{"formula": "AlCaGe", "sg": "P-62m, no. 189", "xc": "r2SCAN", "ρ_calc [g cm⁻³]": 3.40, "cohesive energy (E_coh) [eV per atom]": 3.71, "N(E_F) [per eV per atom]": 0.34}
{"formula": "Ta2Al3LaSr2Ba2O15", "sg": "R-3m, no. 166", "xc": "r2SCAN", "ΔE_f [eV per atom]": -3.37}
{"formula": "Al2GaAs3", "sg": "I-4m2, no. 119", "xc": "r2SCAN+rVV10", "incompressibility [GPa]": 77}
{"formula": "KSnSb", "sg": "P63mc", "case": "temperature: 600, bands: hse06, carriers: electrons, doping: 19", "xc": "phonons at Γ and the response to a field (r2SCAN)", "ε_s (AMSET input)": 12.2, "effective polar phonon frequency in energy units [meV]": 16}
{"formula": "NbV3O20As4", "sg": "P4, no. 75", "xc": "HSE06", "computed band gap [eV]": 3.45}
{"formula": "RbB18N21", "sg": "Pm, no. 6", "xc": "r2SCAN", "ρ_calc [g cm⁻³]": 2.19, "energy above the lowest-energy combination of other phases [meV per atom]": 14, "cohesive energy (E_coh) [eV per atom]": 6.56}
{"formula": "MgLi3S8", "sg": "R-3, no. 148", "case": "wavelength: 633, thickness: 10", "xc": "r2SCAN", "colour coordinate a*": -5, "CIE 1976 colour parameter b*": -19, "C*": 19, "α_sol (flat surface) [%]": 69, "daylight transmittance at a film thickness of 10 nm [%]": 94, "width of the hyperbolic energy window [eV]": 0.00}
{"formula": "V3Bi2Cs3O12 (010)", "sg": "Cc, no. 9", "xc": "r2SCAN", "ionisation energy [eV]": 5.25}